Simulation summary

* Si2CN4 in Aea2, +1% biaxial (001) strain at constant perpendicular cell length: GFN1-xTB (tight binding) energy relative to the unstrained structure 3.418 meV atom⁻¹, mean biaxial stress (tension positive) 3.761 GPa
* Cd2Zn3SSe4 in R3m, -4.5% (11-20) biaxial strain: Stillinger-Weber (force field) energy relative to the unstrained structure 39.88 meV atom⁻¹, mean biaxial stress (tension positive) -6.224 GPa
* GaScIn2N4 in Cm, +2% biaxial (100) strain at constant perpendicular cell length: MACE-MPA-0 (machine-learned potential) energy relative to the unstrained structure 11.45 meV atom⁻¹, mean biaxial stress (tension positive) 7.333 GPa
* SnSi7 in Amm2, [001] axis strained by +2.25%, remaining dimensions unchanged: DFT-r2SCAN energy relative to the unstrained structure 4.983 meV atom⁻¹, uniaxial stress σ (positive in tension) 3.250 GPa
* A15 Nb3Rh, -0.75% (001) biaxial strain: PET-MAD-S 1.6 (machine-learned potential) energy relative to the unstrained structure 1.994 meV atom⁻¹, mean biaxial stress (tension positive) -2.663 GPa
* TaNbWMo in I4/mmm, -1% (001) biaxial strain: MACE-MPA-0 (machine-learned potential) energy relative to the unstrained structure 5.540 meV atom⁻¹, mean biaxial stress (tension positive) -5.324 GPa
* MgZnSn2As4 in I-4, +2% biaxial (100) strain at constant perpendicular cell length: DFT-PBEsol energy relative to the unstrained structure 7.657 meV atom⁻¹, mean biaxial stress (tension positive) 2.221 GPa
* RbLi2SbBr6 in R-3, +0.8% biaxial strain in the (0001) plane: DFT (LDA) energy relative to the unstrained structure 0.446 meV atom⁻¹, mean biaxial stress (tension positive) 0.296 GPa
* cassiterite (stannic oxide), strained +3% in shear between [100] and [001]: PET-OMat-S+D3(BJ) (machine-learned potential) energy relative to the unstrained structure 3.037 meV atom⁻¹, shear stress τ 2.607 GPa
* In2GaAlSe4 in C2, +4.5% biaxial strain in the (001) plane, other dimensions held: DFT (LDA) energy relative to the unstrained structure 19.30 meV atom⁻¹, mean biaxial stress (tension positive) 2.421 GPa
* Zn2SSe in P-4m2, +2.4% biaxial (001) strain at constant perpendicular cell length: Stillinger-Weber (force field) energy relative to the unstrained structure 12.54 meV atom⁻¹, mean biaxial stress (tension positive) 3.761 GPa
* CdTe (cadmium telluride), +2% biaxial (111) strain at constant perpendicular cell length: CHGNet 0.3.0+D3(BJ) (machine-learned potential) energy relative to the unstrained structure 5.893 meV atom⁻¹, mean biaxial stress (tension positive) 1.373 GPa